{"formula": "LiPdGaF6", "sg": "P-31c", "case": "at 300 K", "xc": "r2SCAN meta-GGA", "frequency below which heat is carried (50%) [cm-1]": 59, "frequency below which heat is carried (90%) [cm-1]": 123}
{"formula": "Ca2PN3", "sg": "Cmce", "xc": "r2SCAN meta-GGA", "mean phonon frequency (Ca) [cm-1]": 222, "mean phonon frequency (P) [cm-1]": 555, "mean phonon frequency (N) [cm-1]": 546}